tetragonal Ca4Sb2N (I4/mmm, no. 139), (1 0 0)-oriented surface, 4.7 Å thick film by r2SCAN => mean nearest-neighbour distance 2.611 angstrom, geometric slab thickness excluding atomic radii 3.206 angstrom, shortest nearest-neighbor distance 2.345 angstrom
Zr8NO2, (10-10) surface slab, about 12 Å thick, orientation given in the ordered crystal's axes, with sulfur in place of the outermost oxygen by PBEsol => mean nearest-neighbour distance 2.217 angstrom, distance between the outermost atomic planes 11.19 angstrom, nearest-neighbour distance from a substitution site to the rest of the slab 2.555 angstrom
trigonal Nb2Se3 (P3m1, no. 156), 2D form, thickness of 2 layers by r2SCAN+D3(BJ) => mean nearest-neighbour distance 2.592 angstrom, distance between the outermost atomic planes 16.70 angstrom, mean layer spacing 9.879 angstrom
Pd5AuIn6 (P2/m), (001) surface, 14.0 Å film by PBEsol => mean nearest-neighbour distance 2.769 angstrom, geometric slab thickness excluding atomic radii 11.99 angstrom, shortest nearest-neighbor distance 2.699 angstrom
BaCuBi (I41md), (100) surface, 9.4 Å film by r2SCAN => mean nearest-neighbour distance 2.886 angstrom, geometric slab thickness excluding atomic radii 7.571 angstrom, shortest nearest-neighbor distance 2.513 angstrom
Zr3C2O (C2/m), (010) surface, 4.9 Å film by r2SCAN => mean nearest-neighbour distance 2.248 angstrom, geometric slab thickness excluding atomic radii 3.320 angstrom, shortest nearest-neighbor distance 2.235 angstrom
orthorhombic NiBi3 (Pnma, no. 62), (0 1 0)-oriented surface, 4.1 Å thick film by PBEsol => mean nearest-neighbour distance 2.627 angstrom, geometric slab thickness excluding atomic radii 3.341 angstrom, shortest nearest-neighbor distance 2.577 angstrom
tetragonal Zn2SiO4 (I-42m, no. 121), (1 0 1)-oriented surface, 8.1 Å thick film by HSE06 => mean nearest-neighbour distance 1.707 angstrom, geometric slab thickness excluding atomic radii 6.542 angstrom, shortest nearest-neighbor distance 1.600 angstrom
orthorhombic Zr2Co2Al (Immm, no. 71), (0 1 0)-oriented surface, 10.4 Å thick film by r2SCAN => mean nearest-neighbour distance 2.422 angstrom, geometric slab thickness excluding atomic radii 9.522 angstrom, shortest nearest-neighbor distance 2.178 angstrom
monoclinic InGaS2Se (Cm, no. 8), (0 1 0)-oriented surface, 3.8 Å thick film by HSE06 => mean nearest-neighbour distance 2.264 angstrom, geometric slab thickness excluding atomic radii 2.788 angstrom, shortest nearest-neighbor distance 2.190 angstrom
HfTi2CrC4 (C2/m), (010) surface, 4.6 Å film by r2SCAN => mean nearest-neighbour distance 1.997 angstrom, geometric slab thickness excluding atomic radii 3.236 angstrom, shortest nearest-neighbor distance 1.843 angstrom
Pt3Si (Pnma), (100) surface, 11.0 Å film by r2SCAN => mean nearest-neighbour distance 2.354 angstrom, geometric slab thickness excluding atomic radii 10.03 angstrom, shortest nearest-neighbor distance 2.268 angstrom